Simulation summary

- GeC3O8 (space group C2, no. 5): PBEsol density 3.702 g/cm³, mean distance to the nearest neighbour 1.407 Å, lattice constant a 5.894 Å, lattice constant b 5.886 Å, lattice constant c 6.120 Å, β of the conventional cell 90.31 °
- Mg2Zn3S4Se (space group R3m): PBEsol density 3.548 g/cm³, mean distance to the nearest neighbour 2.361 Å, lattice constant a 3.911 Å, lattice constant c 47.89 Å, mean distance from the Mg site to its 4 nearest neighbours 2.421 Å
- Pt2SiO4 (space group Fd-3m, no. 227): PBEsol density 10.13 g/cm³, mean distance to the nearest neighbour 1.835 Å, lattice constant a 8.584 Å, mean distance from the Pt site to its 6 nearest neighbours 2.265 Å
- Al2AsP (space group P-6m2, no. 187): PBE+D3(BJ) density 2.734 g/cm³, mean distance to the nearest neighbour 2.310 Å, lattice constant a 4.001 Å, lattice constant c 7.003 Å, mean distance from the As site to its 3 nearest neighbours 2.310 Å
- RuFe3C4 (space group R3, no. 146): PBEsol density 7.517 g/cm³, mean distance to the nearest neighbour 1.884 Å, lattice constant a 5.875 Å, lattice constant c 7.020 Å, mean distance from the C site to its 13 nearest neighbours 2.439 Å
- NiGe (nickel germanide) (space group P63/mmc, no. 194): PBE density 7.658 g/cm³, mean distance to the nearest neighbour 2.442 Å, lattice constant a 3.650 Å, lattice constant c 4.936 Å, shortest distance from Ni to another atom 2.442 Å
- CdSe (cadmium selenide) (space group Fm-3m, no. 225): PBEsol density 7.160 g/cm³, mean distance to the nearest neighbour 2.810 Å, lattice constant a 5.621 Å, shortest distance from Cd to another atom 2.810 Å [measured: CdSe (P63mc): density 5.74 g/cm³ (300 K)]
- ReZn (space group Pm-3m, no. 221): PBEsol density 15.43 g/cm³, mean distance to the nearest neighbour 2.601 Å, lattice constant a 3.003 Å, mean distance from the Re site to its 8 nearest neighbours 2.601 Å
- Zn2TeS (space group P-4m2): PBEsol density 5.177 g/cm³, mean distance to the nearest neighbour 2.426 Å, lattice constant a 4.048 Å, lattice constant c 5.684 Å, mean distance from the Zn site to its 4 nearest neighbours 2.477 Å
- CdZnSSe (space group P3m1, no. 156): PBE density 4.838 g/cm³, mean distance to the nearest neighbour 2.476 Å, lattice constant a 4.102 Å, lattice constant c 27.21 Å, mean distance from the Cd site to its 4 nearest neighbours 2.603 Å
- CsYAl8 (space group C2/m): LDA density 3.416 g/cm³, mean distance to the nearest neighbour 2.734 Å, lattice constant a 11.99 Å, lattice constant b 4.410 Å, lattice constant c 8.619 Å, β of the conventional cell 111.0 °
- GeHf2N4 (space group Pm, no. 6): PBEsol density 7.726 g/cm³, mean distance to the nearest neighbour 1.938 Å, lattice constant a 8.275 Å, lattice constant b 3.358 Å, lattice constant c 8.307 Å, β of the conventional cell 115.3 °
- Mn3Fe3Cd2 (space group P-6m2, no. 187): PBEsol (remark: doubtful) density 8.931 g/cm³
- Cd5ZnO6 (space group Amm2, no. 38): r2SCAN density 6.834 g/cm³, mean distance to the nearest neighbour 2.157 Å, lattice constant a 4.708 Å, lattice constant b 3.749 Å, lattice constant c 19.92 Å, mean distance from the Cd site to its 5 nearest neighbours 2.273 Å
- NbMoRu3Co3 (space group Pm, no. 6): PBE density 10.53 g/cm³, mean distance to the nearest neighbour 2.586 Å, lattice constant a 5.334 Å, lattice constant b 4.267 Å, lattice constant c 5.335 Å, β of the conventional cell 119.7 °
- InSi2PO8 (space group I-4m2): PBEsol density 4.714 g/cm³, mean distance to the nearest neighbour 1.698 Å, lattice constant a 6.243 Å, lattice constant c 5.965 Å, mean distance from the P site to its 8 nearest neighbours 1.994 Å
- YFeO3 (yttrium orthoferrite) (space group Pm-3m, no. 221): PBE density 5.968 g/cm³, mean distance to the nearest neighbour 2.042 Å, lattice constant a 3.771 Å, mean distance from the Y site to its 12 nearest neighbours 2.667 Å [measured: YFeO3 (perovskite, Pnma): density 5.667 g/cm³ (from unit-cell volume)]
- Pb3SnTi2O9 (space group P4mm): PBEsol density 8.440 g/cm³, mean distance to the nearest neighbour 2.048 Å, lattice constant a 3.944 Å, lattice constant c 12.40 Å, mean distance from the Sn site to its 5 nearest neighbours 2.013 Å
- ScAl3O6 (space group R32, no. 155), R32 atomic arrangement with 50% mixed pairs: PBEsol density 3.944 g/cm³, mean distance to the nearest neighbour 1.910 Å, lattice constant a 4.922 Å, lattice constant c 26.71 Å
- TeMoO6 (space group P4/mmm, no. 123): PBEsol density 4.884 g/cm³, mean distance to the nearest neighbour 1.890 Å, lattice constant a 3.788 Å, lattice constant c 7.570 Å, mean distance from the Te site to its 6 nearest neighbours 1.897 Å
- CsRbPt3S4 (space group Cmcm, no. 63): r2SCAN density 6.482 g/cm³, mean distance to the nearest neighbour 2.648 Å, lattice constant a 10.95 Å, lattice constant b 13.54 Å, lattice constant c 6.440 Å
- Pb3Ti2SiO9 (space group P4/mmm, no. 123): PBEsol density 8.579 g/cm³, mean distance to the nearest neighbour 2.047 Å, lattice constant a 3.882 Å, lattice constant c 11.42 Å, mean distance from the Si site to its 6 nearest neighbours 1.871 Å
- Na2Al2SiPb (space group P4mm, no. 99): PBE density 3.886 g/cm³, mean distance to the nearest neighbour 2.851 Å, lattice constant a 4.289 Å, lattice constant c 7.787 Å, mean distance from the Pb site to its 4 nearest neighbours 2.895 Å
- TiAl3N4 (space group Pm-3m, no. 221): PBE density 4.328 g/cm³, mean distance to the nearest neighbour 2.070 Å, lattice constant a 4.139 Å, mean distance from the Al site to its 6 nearest neighbours 2.070 Å
- La2GeCl2 (space group R-3m, no. 166): r2SCAN+D3(BJ) density 4.575 g/cm³, mean distance to the nearest neighbour 2.974 Å, lattice constant a 4.361 Å, lattice constant c 27.86 Å, mean distance from the Cl site to its 3 nearest neighbours 2.956 Å
- ReFePtNi (space group Pmmm, no. 47): PBE (remark: not the ground state) density 15.71 g/cm³, mean distance to the nearest neighbour 2.588 Å, lattice constant a 3.485 Å, lattice constant b 3.828 Å, lattice constant c 3.928 Å, mean distance from the Re site to its 12 nearest neighbours 2.652 Å
- LuScTi2O7 (space group C2/m, no. 12): r2SCAN density 4.712 g/cm³, mean distance to the nearest neighbour 1.888 Å, lattice constant a 11.22 Å, lattice constant b 9.074 Å, lattice constant c 6.493 Å, β of the conventional cell 114.3 °
- GeSi3O8 (space group P312, no. 149), P312 atomic arrangement with 38% mixed pairs: r2SCAN density 2.452 g/cm³, mean distance to the nearest neighbour 1.623 Å, lattice constant a 5.054 Å, lattice constant c 17.44 Å
- BaAl2ZrO6 (space group R32, no. 155): r2SCAN density 5.794 g/cm³, mean distance to the nearest neighbour 1.996 Å, lattice constant a 5.345 Å, lattice constant c 13.15 Å, mean distance from the Zr site to its 3 nearest neighbours 2.071 Å
- SnGeSiTe6 (space group Cc, no. 9): r2SCAN density 5.277 g/cm³, mean distance to the nearest neighbour 2.622 Å, lattice constant a 13.67 Å, lattice constant b 12.83 Å, lattice constant c 7.276 Å, β of the conventional cell 103.7 °
- Ga3ScO6 (space group R3, no. 146): PBEsol density 5.702 g/cm³, mean distance to the nearest neighbour 1.946 Å, lattice constant a 5.084 Å, lattice constant c 13.67 Å, mean distance from the Ga site to its 6 nearest neighbours 2.015 Å
- GeVCSn (space group R3m): rev-vdW-DF2 density 5.895 g/cm³, mean distance to the nearest neighbour 2.190 Å, lattice constant a 3.140 Å, lattice constant c 25.17 Å, mean distance from the V site to its 3 nearest neighbours 1.923 Å